DFT results

Sc6Mg2O in Fm-3m, no. 225 (3 GPa) was studied in MS-B86bl, where its V/N equals 20.6 Å3/atom.

Within OFR2, CoTeO in P4/nmm, no. 129 is found to have a V/N of 17.3 Å3/atom.

ReZnPb2O6 in I4/m, no. 87 was studied in MACE-MPA-0 (machine-learned potential), where its V/N equals 13.1 Å3/atom.

Sn2Ag3Ni3 in P4mm, no. 99 (-1.2% (001) biaxial strain) was studied in PET-OMat-S (machine-learned potential) (remark: doubtful: it relaxed to a cell whose proportions differ from the given one's by over 8%), where its V/N equals 16.0 Å3/atom.